DFT results

Compound, Space group, System, Method, Remark, Result
YSc3In2N6, Cm, -2.25% uniaxial strain along [100], MACE-MPA-0 (machine-learned potential), -, energy relative to the unstrained structure 4.494 meV per atom; axial stress under uniaxial loading (tensile positive) -5.342 GPa
NaBiZr2O6, R3, under biaxial strain of -1% in the (10-10) plane, DFT (PBEsol), -, energy relative to the unstrained structure 1.693 meV per atom; average in-plane stress (tensile positive) -2.033 GPa
Mo2Se3Te, P3m1, -0.5% strain applied along the [11-20] axis, SevenNet-0+D3(BJ) (machine-learned potential), -, energy relative to the unstrained structure 0.144 meV per atom; axial stress under uniaxial loading (tensile positive) -0.437 GPa
CsH2SbO4, P21, "-2.25% (001) biaxial strain, out-of-plane dimension fixed", MACE-MPA-0 (machine-learned potential), -, energy relative to the unstrained structure 3.085 meV per atom; average in-plane stress (tensile positive) -1.248 GPa
CdMgCl4, -, "2D sheet, +3.2% equibiaxial in-plane strain", PET-MAD-S 1.6+D3(BJ) (machine-learned potential), -, "energy relative to the unstrained structure 11.26 meV per atom; average in-plane stress σ2D (+ tensile, − compressive) 1.312 N/m"
SnSi7Ge8, Pm, under biaxial strain of -2% in the (100) plane, DFT (PBEsol), -, energy relative to the unstrained structure 9.056 meV per atom; average in-plane stress (tensile positive) -3.216 GPa
Ir2GeSi, P21, -1.5% biaxial strain in the (001) plane, PET-MAD-S 1.6 (machine-learned potential), -, energy relative to the unstrained structure 4.706 meV per atom; average in-plane stress (tensile positive) -3.651 GPa
SnSSe, -, "2D sheet, +1.2% equibiaxial in-plane strain", PET-MAD-S 1.6+D3(BJ) (machine-learned potential), -, "energy relative to the unstrained structure 3.285 meV per atom; average in-plane stress σ2D (+ tensile, − compressive) 1.059 N/m"
SnWO5, Pmn21, under biaxial strain of -3% in the (010) plane, PET-OMat-S (machine-learned potential), doubtful, energy relative to the unstrained structure 33.00 meV per atom; average in-plane stress (tensile positive) -12.73 GPa
Ag4CuInSn2, Pm, under biaxial strain of -3% in the (010) plane, PET-OMat-S (machine-learned potential), -, energy relative to the unstrained structure 6.783 meV per atom; average in-plane stress (tensile positive) -1.837 GPa
PdCu4Al4Sn, Cm, under biaxial strain of +1% in the (001) plane, PET-OMat-S (machine-learned potential), -, energy relative to the unstrained structure 1.533 meV per atom; average in-plane stress (tensile positive) 1.595 GPa
PtIrSi2, Pmn21, "+2% biaxial strain in the (001) plane, other dimensions held", PET-OMat-S (machine-learned potential), -, energy relative to the unstrained structure 16.73 meV per atom; average in-plane stress (tensile positive) 8.594 GPa
Si7C, P3m1, +0.8% strain applied along the [11-20] axis, rev-vdW-DF2, doubtful: it includes the strain energy of another functional's geometry, energy relative to the unstrained structure 0.568 meV per atom
LaIr3, R-3m, "+1.6% (0001) biaxial strain, out-of-plane dimension fixed", PET-MAD-S 1.6 (machine-learned potential), -, energy relative to the unstrained structure 9.632 meV per atom; average in-plane stress (tensile positive) 5.054 GPa
InGaO3, R32, -0.75% biaxial strain in the (10-10) plane, DFT (PBE), -, energy relative to the unstrained structure 1.218 meV per atom; average in-plane stress (tensile positive) -1.994 GPa
BaMnSb2, I4/mmm, under biaxial strain of -1.2% in the (001) plane, MACE-MPA-0 (machine-learned potential), not the ground state, energy relative to the unstrained structure 1.753 meV per atom; average in-plane stress (tensile positive) -0.770 GPa
zinc-blende ZnS, F-43m, -0.8% uniaxial strain along [001], PET-OMAD-S (machine-learned potential), -, energy relative to the unstrained structure 0.186 meV per atom; axial stress under uniaxial loading (tensile positive) -0.410 GPa
Ti2C, Fd-3m, -0.5% biaxial strain in the (001) plane, GFN1-xTB (tight binding), -, energy relative to the unstrained structure 0.395 meV per atom; average in-plane stress (tensile positive) -1.536 GPa
InGa3Al2P6, Cm, under biaxial strain of +2.4% in the (100) plane, PET-OMAD-S (machine-learned potential), -, energy relative to the unstrained structure 12.30 meV per atom; average in-plane stress (tensile positive) 3.725 GPa
LiAuTaCl6, R3, "-3% uniaxial deformation along [1-100], cell otherwise fixed", rev-vdW-DF2, -, energy relative to the unstrained structure 3.073 meV per atom; axial stress under uniaxial loading (tensile positive) -1.303 GPa
HfTi3O8, C222, -1.2% strain applied along the [010] axis, GFN1-xTB (tight binding), -, energy relative to the unstrained structure 0.327 meV per atom; axial stress under uniaxial loading (tensile positive) -0.792 GPa
Ba2AgSb, Fm-3m, under biaxial strain of -1.5% in the (001) plane, optB88-vdW, -, energy relative to the unstrained structure 3.650 meV per atom; average in-plane stress (tensile positive) -1.071 GPa
Ti2VWSi8, C222, under biaxial strain of -2% in the (001) plane, CHGNet 0.3.0 (machine-learned potential), -, energy relative to the unstrained structure 7.804 meV per atom; average in-plane stress (tensile positive) -4.873 GPa
titanium orthosilicate (TiSiO4), Pmma, under biaxial strain of +2.25% in the (001) plane, PET-OMat-S (machine-learned potential), -, energy relative to the unstrained structure 5.698 meV per atom; average in-plane stress (tensile positive) 1.952 GPa
Ti3CN2, C2/m, -3% biaxial strain in the (001) plane, PET-OMat-S (machine-learned potential), -, energy relative to the unstrained structure 31.37 meV per atom; average in-plane stress (tensile positive) -17.80 GPa
cubic boron arsenide, F-43m, applied [001]–[110] shear of +3.38%, PET-OMat-S (machine-learned potential), -, energy relative to the unstrained structure 6.786 meV per atom; τ 4.579 GPa
Nb2Mo5, Fmmm, -1% uniaxial strain along [100], CHGNet 0.3.0 (machine-learned potential), -, energy relative to the unstrained structure 0.690 meV per atom; axial stress under uniaxial loading (tensile positive) -1.308 GPa
ZnCdGeSiO6, R3, "+3% uniaxial strain along [0001], other dimensions held", r2SCAN meta-GGA, -, energy relative to the unstrained structure 4.386 meV per atom; axial stress under uniaxial loading (tensile positive) 3.877 GPa
Cd2TiSnO6, R3, -1% biaxial strain in the (0001) plane, PET-OMAD-S (machine-learned potential), -, energy relative to the unstrained structure 2.295 meV per atom; average in-plane stress (tensile positive) -2.962 GPa
PTO (PbTiO3), Amm2, under biaxial strain of +1% in the (001) plane, MACE-MPA-0 (machine-learned potential), -, energy relative to the unstrained structure 2.330 meV per atom; average in-plane stress (tensile positive) 2.808 GPa
HgZn3S3Te, Cm, -1.5% uniaxial strain along [001], DFT (PBEsol), -, energy relative to the unstrained structure 0.877 meV per atom; axial stress under uniaxial loading (tensile positive) -0.824 GPa
CoNi4Cu5, P-6m2, under biaxial strain of -0.75% in the (0001) plane, EAM (force field), -, energy relative to the unstrained structure 1.366 meV per atom; average in-plane stress (tensile positive) -2.581 GPa